DFT results

Formula, Symmetry, System, Theory, Remark, Isotropic hyperfine constant a(²⁹Si) [MHz], Anisotropic part b of the silicon-29 hyperfine interaction (where A∥ = a + 2b) [MHz]
zinc-blende SiC, -, "Si-site Pt (PtSi), 3C polytype, charge +1, spin 1/2, about C1 symmetry, nucleus: Si with 4 C at 1.88 Å, 3.1 Å from the atom with the most spin", HSE06, the isotropic part lacks core polarization, 13.9, 0.30
Si, -, "Sb–Te defect pair (SbSi–TeSi), charge 0, spin 1/2, about C3v symmetry, nucleus: Si with 4 Si at 2.36 Å, 4.46 Å from the atom with the most spin, mean of 3 alike", DD-PBE0 on HSE06 geometries, the cell is far too small for this state; the isotropic part lacks core polarization, -21.9, 0.11
β-Si₃N₄, P6₃/m, "Si-site Pd (PdSi), charge 0, spin 1, about C1 symmetry, nucleus: Si with 4 N at 1.71 to 1.75 Å, 2.89 Å from the atom with the most spin", DD-PBE0 on HSE06 geometries, the ground state is unsure; the isotropic part lacks core polarization, 6.52, -0.45